A neutral In vacancy in Sc5In2Al (space group I4/mmm) (32-atom cell) was studied in r2SCAN meta-GGA, where its mean outward shift of the defect site's first shell of neighbours equals -0.009 Å and its largest shift of a host atom equals 0.062 Å.

Ca4Al3GaAs4O4 (space group Cm) was studied in MACE-MPA-0+D3(BJ) (machine-learned potential), where its shear modulus (Hill average) equals 39.48 GPa, its Young's modulus (Hill average) equals 100.8 GPa, its highest zone-centre vibration of the computed cell equals 720.6 cm⁻¹, its energy of mixing from CaAlAsO and CaGaAsO in the P63mc structure equals 3.113 meV/atom, its Poisson's ratio (Hill average) equals 0.277 and its longitudinal speed of sound in a polycrystal equals 5.776 km/s.